Within PET-OMat-S (machine-learned potential), a neutral Ni-site vacancy (V<sub>Ni</sub>) in cubic SnAlNi [F-43m, no. 216] (24 atoms per supercell, pure elements as reference) is found to have a defect formation enthalpy ΔH<sub>f</sub> of 1.4 eV. A neutral Cu-site vacancy (V<sub>Cu</sub>) (site 1 of 3) in tetragonal SnGa<sub>3</sub>Cu<sub>4</sub>Sr<sub>2</sub> [P-4m2, no. 115] (30 atoms/cell) was studied in DFT (PBEsol), where its density of states within about 0.4 eV of the Fermi energy equals 0.454 states/eV per atom. Within HISS, tetragonal WZn<sub>2</sub>MgN<sub>4</sub> (100) [I-42m, no. 121] (11.7 Å thick film) is found to have a calculated min. direct gap of 1.731 eV. Within hybrid DFT (HSE06), Sn4Hg2SeS2Te3 [Pm] is found to have an avg. distance from S to its 4 NNs of 2.801 Å and an avg. distance from Se to its 4 NNs of 2.833 Å. Within HSE06+D3(BJ), an isolated sheet of monoclinic ordered MoS<sub>1.2</sub>Se<sub>0.8</sub> [Cm, no. 8] (1L nanosheet) is found to have a calculated min. direct gap of 2.044 eV. tetragonal Lu<sub>2</sub>Ba<sub>3</sub>O<sub>6</sub> (101) [I4/mmm, no. 139] (12.6 Å thick film) was studied in DFT (PBEsol), where its surface energy per unit area equals 0.7 J m-2. trigonal CoTeS [P3m1, no. 156] was studied in rVV10, where its bulk elastic modulus equals 54 GPa. Within DFT (r2SCAN), tetragonal Ni<sub>4</sub>Pd<sub>4</sub>Rh (110) [I4/mmm, no. 139] (11.2 Å thick film) is found to have an average nearest-neighbor distance of 2.537 Å, a vertical distance between the film's topmost and bottommost nuclei of 9.387 Å and a shortest interatomic distance of 2.444 Å.